Computed values

formula & space group & functional & result \\
\hline
Cd2Si & Fm-3m & PET-OMAD-S (machine-learned potential) & polycrystalline P-wave velocity 3.596 km s⁻¹; transverse sound velocity vt of the polycrystalline aggregate 1.520 km s⁻¹; Debye characteristic temperature from elastic data 184.1 K \\
Mg4STe3 & R3m & rMS-RPBEl & atomic volume 31.9 A^3/atom \\